## hydroxylated bixbyite In$_2$O$_3$(111) with 3.4 bridging OH/nm², reaction OH* + tBuOH → OtBu* + H2O (surface group's replacement), surface supercell of 1.78 nm²
transition-state theory on ωB97M-V//r²SCAN+rVV10 results
remark: not checked against measurements; the barrier may be largely the molecule's release from another site; the product isn't quite the equation's; the products lie above the transition state
log₁₀ of the first-order rate constant for reaction from the adsorbed state, in s⁻¹, at 100 °C: 8.8
log₁₀ of the first-order rate constant for reaction from the adsorbed state, in s⁻¹, at 200 °C: 9.6
log₁₀ of the first-order rate constant for reaction from the adsorbed state, in s⁻¹, at 300 °C: 10.1
log₁₀ of the first-order rate constant for reaction from the adsorbed state, in s⁻¹, at 400 °C: 10.5

## β-Ga2O3 in C2/m, interstitial N, neutral, 1 unpaired electron, 1e20 defects/cm³
r²SCAN + T-matrix and Boltzmann transport results
remark: this method missed its lab check; leaves out scattering by the defect's spin or reorientation; the longest shear waves are probably too slow
mean phonon-defect scattering rate τ⁻¹ at a frequency of 1 THz: 0.22 ns⁻¹